Simulation summary

* (010) Nb1 W1 surface [Cmme], 6.9 Å thick: DFT-LDA DOS within ~0.2 eV of EF 0.999 states/eV per atom
* ordered In₀.₅Ga₀.₅As [P4̄m2], neutral arsenic interstitial, relative to the pure elements, supercell of 24 atoms: DFT (PBEsol) E_form 2.53 eV
* K2NaAlAs2 [Ibam], (010) surface, 15.1 Å film: r2SCAN meta-GGA theoretical band-gap energy 1.15 eV
* B2 CoFe [Pm-3m], (110) surface, 9.9 Å film: DFT (PBE) electron work function 4.65 eV
* GaSc3O6 [R-3], neutral Ga vacancy, 40-atom cell, from the pure elements: PET-OMat-S+D3(BJ) (machine-learned potential) E_form 9.70 eV
* (100) Mo1 Si6 W2 surface [C2/m], 15.6 Å thick: r2SCAN meta-GGA mean nearest-neighbor separation 2.556 angstrom, distance between the top and bottom atomic planes of the slab 14.13 angstrom, shortest interatomic distance d_min 2.501 angstrom
* Br1 P1 Ti2 [P6̄m2], bromine-site sulfur, 25% S doping: DFT (PBE) (remark: doubtful: the average over energy may be far from the value at the Fermi level itself, and can even change the other way) DOS within ~0.4 eV of EF 0.470 states/eV per atom
* Ge1 Ni1 Pt3 Si3 [Pm]: WC DOS within ~0.4 eV of EF 0.300 states/eV per atom
* In3 N8 Sc3 Y2 [Pmm2]: r2SCAN meta-GGA static k value 48.7
* Co3 Ni1 Si2 [Pm]: r2SCAN meta-GGA DOS within ~0.4 eV of EF 0.526 states/eV per atom, spin polarisation near the Fermi level -26.99 %, largest on-site spin moment 1.127 μB
* (110) ordered Sc₀.₅In₀.₅N surface [P4/mmm], 6.9 Å thick: DFT (PBE) surface energy σ 0.88 J/m²
* CdCl2 [R-3m]: DFT-LDA CBM effective mass 0.34 m0